{"formula": "gas-phase reaction of Rh(Me-amd)(CO) with CH3CH2I by oxidative addition to form Rh(Me-amd)(C2H5)I(CO)", "case": "Me-amd: N,N'-dimethylacetamidinate", "xc": "ωB97X-D3(BJ)", "carbon–iodine distance across the broken bond in the product [Å]": 3.50, "C–I Mayer bond order in the product (broken bond)": 0.00, "length of the new rhodium–carbon bond in the reaction product [Å]": 2.04, "Mayer bond order of the new Rh-C bond in the product": 1.08, "length of the new rhodium–iodine bond in the reaction product [Å]": 2.59, "Mayer bond order of the new Rh-I bond in the product": 0.92}